DFT results

TlInBiH in P3m1 | r²SCAN+rVV10 | compression modulus: 29 GPa
C5H9I4Hg2NO2 in P1 | rVV10 | compression modulus: 12 GPa
AgCsO in I4/mmm, on the lattice of CsAuO | DFT (r2SCAN) | compression modulus: 25 GPa
RuCo5Mo2 in Amm2 | SevenNet-l3i5 (machine-learned potential) | compression modulus: 245 GPa